DFT results

Q: What does DFT-r2SCAN give for AlScLa<sub>14</sub> (space group P4/mmm)?
A: The shear modulus is 17.3 GPa, the elastic modulus is 42.9 GPa, the Poisson ratio is 0.24, the calculated density is 6.07 g cm⁻³, the bulk modulus under hydrostatic loading is 27.1 GPa and the Ranganathan–Ostoja-Starzewski anisotropy index is 0.63.